First-principles data

At the HSE06-D3(BJ)//r2SCAN+rVV10 level, the etch step (*O)3SiF + HF(g) + NH3(g) → (*O)2SiF2 + *OH + NH3(g) (HF breaking the Si-O back bond, with NH3 as the proton's relay; once the site has reacted with 1 HF) on bare α-quartz SiO2(0001) closed by siloxane bridges (A_cell = 1.44 nm²) (remark: r2SCAN+rVV10 missed its lab check on barriers) shows an activation energy from the adsorbed state of 0.35 eV, an E_TS (relative to separated reactants) of -0.61 eV, a reverse barrier height measured from the adsorbed product state of 0.11 eV and an effective barrier (largest energy rise from an earlier to a later state along the pathway, including desorption) of 0.79 eV.